First-principles data

compound, space group, case, method, remark, result
Ag2NiSn, No. 129, -, PBEsol, -, average volume per atom 16.1 Å³ per atom
GdYO4, No. 8, -, r2SCAN, -, largest single-site spin moment (m_max) 6.748 μ_B
epsilon1-tricopper germanide, No. 59, (001) plane strained biaxially by -1%, r2SCAN, -, average volume per atom 12.3 Å³ per atom
Ti4GaSiC2, P-6m2, on the lattice of Ti4CdSiC2, MS-PBEl, -, density of states within about 0.2 eV of the Fermi energy 0.384 states/eV per atom
URhIn, No. 189, -, LDA, -, calculated E_gap 0.00 eV
VCu2Ge, No. 139, -, PET-OMat-S (machine-learned potential), -, bulk modulus B 113 GPa
In2Ga3As2Sb3, R3m, +0.8% biaxial strain in the (0001) plane, PET-OMAD-S+D3(BJ) (machine-learned potential), -, average volume per atom 27.8 Å³ per atom
Ce2AgAuSi2, No. 156, -, PET-OMat-S (machine-learned potential), -, average volume per atom 22.2 Å³ per atom
BaAgAl6, No. 123, -, PET-OMAD-S (machine-learned potential), -, elastic tensor component C44 36.91 GPa; Poisson's ratio from the Hill-averaged bulk and shear moduli 0.274; polycrystalline P-wave velocity 5.067 km/s; vt (polycrystal) 2.826 km/s; θD^el 338.8 K
TlGaSeTe, R3m, -, LDA, doubtful: it includes the strain energy of another functional's geometry, ΔEf -0.16 eV/atom
Ti4Mn3Ru, Pmmm, -, r2SCAN, doubtful, density of states within about 0.2 eV of the Fermi energy 0.720 states/eV per atom; spin polarization ratio near the Fermi energy -65.03 %; largest single-site spin moment (m_max) 2.479 μ_B
YInAl2N4, No. 12, -, r2SCAN, -, average volume per atom 10.9 Å³ per atom
C6H17BiN2O5, No. 2, -, HSE06+D3, -, calculated direct band gap 2.784 eV; directional harmonic mean hole mass ⟨1/mh*⟩⁻¹ 6.771 m0
Ba2Mo2NO5, P4/mmm, -, r2SCAN, -, density of states within about 0.2 eV of the Fermi energy 0.255 states/eV per atom
HfPo, No. 194, -, r2SCAN+SOC, -, ΔEf 0.08 eV/atom
SrMgNi4Sn2, R-3m, -, r2SCAN, -, calculated density 6.842 g/cm^3; average nearest-neighbor distance 2.588 angstrom; unit-cell edge length a 4.289 angstrom; cell length c 26.70 angstrom; avg. 1NN shell distance (Ni site) 2.733 angstrom
MgSc2GeO6, No. 187, -, optPBE-vdW, -, average volume per atom 11.5 Å³ per atom
ordered InP0.4As0.6, No. 119, -, GFN1-xTB (tight binding), -, average volume per atom 27.4 Å³ per atom
Rh5Cu, No. 164, -, SevenNet-l3i5 (machine-learned potential), -, ΔEf 0.01 eV/atom
Gd2Pd6In, No. 164, -0.75% uniaxial deformation along [0001], PBEsol, -, average volume per atom 18.5 Å³ per atom
TaMn2Ga, Fm-3m, -, r2SCAN, -, ΔEf -0.16 eV/atom
TiAuAg, No. 107, lattice fixed to that of ScAuAg, HSE06, -, calculated E_gap 0.00 eV
In3B2SbAs4, No. 44, -3.6% uniaxial deformation along [100], SG4, -, density of states within about 0.2 eV of the Fermi energy 0.155 states/eV per atom
SrTiSb2O8, C2/c, -, r2SCAN, -, average volume per atom 15.1 Å³ per atom
NiIn4Ag, P4/mmm, +1.5% biaxial strain in the (001) plane, r2SCAN, -, unit-cell edge length a 3.164 angstrom; cell length c 12.57 angstrom; calculated density 8.258 g/cm^3; average nearest-neighbor distance 2.897 angstrom; shortest Ag–neighbor distance in the first coordination shell 3.056 angstrom; maximum distance from Ag to its first-shell neighbors 3.164 angstrom
Ta7W5, Cmmm, -, PET-OMat-S (machine-learned potential), -, G_VRH 62.99 GPa; VRH Young's modulus 172.7 GPa; Poisson's ratio from the Hill-averaged bulk and shear moduli 0.370; polycrystalline P-wave velocity 4.182 km/s; vt (polycrystal) 1.897 km/s; θD^el 246.3 K
BaIrGa2, No. 63, -, r2SCAN, -, average volume per atom 23.3 Å³ per atom
HfCrCN, No. 156, -, vdW-DF-C09, not the ground state, density of states within about 0.2 eV of the Fermi energy 0.353 states/eV per atom; spin polarization ratio near the Fermi energy 13.47 %; largest single-site spin moment (m_max) 2.127 μ_B
AuAg4CuSn4, No. 6, -, PET-OMat-S (machine-learned potential), -, average volume per atom 22.0 Å³ per atom
Hf3S5Te, No. 156, -, TM, doubtful: it includes the strain energy of another functional's geometry, ΔEf -1.53 eV/atom
Ni2Se, No. 63, -, HSE03, -, density of states within about 0.2 eV of the Fermi energy 0.600 states/eV per atom
Ga4Al3Sb4As3, No. 44, -, PBEsol, -, bulk modulus B 59 GPa